Calculated properties

BiOSnSr4 (space group Cmcm) by r2SCAN+rVV10 => number of 5s electrons per tin atom in filled states 1.7, barycentre of the filled part of the Sn 5s band referenced to the Fermi energy -6.36 eV, number of 5p electrons per tin atom in filled states 4.1, barycentre of the filled part of the Sn 5p band referenced to the Fermi energy -0.68 eV, number of 6s electrons per bismuth atom in filled states 1.8, barycentre of the filled part of the Bi 6s band referenced to the Fermi energy -9.91 eV
Bi2Cl9Cs2K (space group P321) by r2SCAN+rVV10 => number of 6p electrons per bismuth atom in filled states 1.9, number of 3p electrons per chlorine atom in filled states 5.5, band center ε_3p − E_VBM of occupied Cl states -1.86 eV